formula & symmetry & functional & formation energy [eV atom⁻¹] \\
\hline
Ba6NiAgAu2 & R3 & r2SCAN & -0.3 \\
LiCeZr2N4 & Cmcm & r2SCAN & -1.7 \\
Na2Cu2MnTe4 & C2/m & r2SCAN & -0.5 \\
LaGdO₂Te & I4mm & r2SCAN & -3.2 \\